Computed values

r2SCAN predicts that trigonal InGaWO6 in P-31c, trigonal (absolute temperature 600 K) has a median mean free path of heat-carrying phonons of 24 nm, a median speed of heat-carrying phonons of 3.0 km s⁻¹ and a median τ of heat-carrying phonons of 5.6 ps.
r²SCAN+rVV10 predicts that hexagonal BaZnOTe in P63mc, hexagonal (absolute temperature 300 K) has a median mean free path of heat-carrying phonons of 20 nm, a median speed of heat-carrying phonons of 1.7 km s⁻¹ and a median τ of heat-carrying phonons of 11 ps.